DFT results

According to r²SCAN, AuZn(201) in P213 has a work function Φ of 4.7 eV.

At the PBEsol with the coupling to phonons level, MnRu2 in Cmcm shows an electronic specific heat coefficient γ of 10.09 mJ/(mol K²).

According to r²SCAN+DMFT at 600 K with a fixed double counting, paramagnetic, Li5Hf3Ti4Te14 in P-3m1 (double counting: fixed, bands: r2scan, kelvin: 600) has a paramagnetic DMFT band gap of 0.0 eV, a maximum persistent local magnetic moment along one axis in the paramagnetic state (DMFT) of 0.74 μ_B and a largest DMFT instantaneous local moment m_inst along the spin quantisation axis of 1.66 μ_B.

At the diffusion Monte Carlo on cohesion (with LDA's fixed nodes) level, MgBe(SeO4)2 in P-4 shows an atomisation energy per atom calculated with diffusion QMC of 4.17 eV/atom.

At the r²SCAN level, MnCuPo2 in P4/nmm shows a V/N of 29 A^3/atom.

According to r²SCAN, La2AlCr2N5 in P-1 has a maximum local magnetic moment of 2.29 μ_B and a J_s of 0.00 T.

At the r²SCAN level, SrMn2PtTe6 in C2/m shows a ΔE_f of -0.7 eV/atom.

At the r²SCAN level, BaY2TiO6 in R3 shows a V/N of 14 A^3/atom.

At the r²SCAN+U+rVV10 level, Hg2MnF6 in P21/c shows a ΔE_f of -2.1 eV/atom.

According to r²SCAN, Eu2Y2Se5 in Pbam has a mass per unit volume of 5.75 g cm⁻³, a decomposition energy (negative if stable) of 24 meV atom⁻¹, a cohesive energy E_c of 5.05 eV/atom and a N(E_F) of 0.27 per eV per atom.

According to r²SCAN+U, CaCuO2 in C2 has a V/N of 14 A^3/atom.

According to r²SCAN, silver orthovanadate in C2/c has a mass per unit volume of 6.29 g cm⁻³ and a decomposition energy (negative if stable) of -47 meV atom⁻¹.

At the r²SCAN level, LiAg2VO4 in P21/c shows a mass per unit volume of 5.34 g cm⁻³, a decomposition energy (negative if stable) of 18 meV atom⁻¹ and a cohesive energy E_c of 4.59 eV/atom.

According to r²SCAN, Y4B3 in C2/m has a V/N of 20 A^3/atom.

At the r²SCAN level, MgTi2Se3(10-14) in P63/mmc (remark: perhaps lowered by a distortion) shows a γ_surf of 0.7 J/m².

At the optB86b-vdW level, CoHf2Se6 in P-3m1 shows a ΔE_f of -1.0 eV/atom.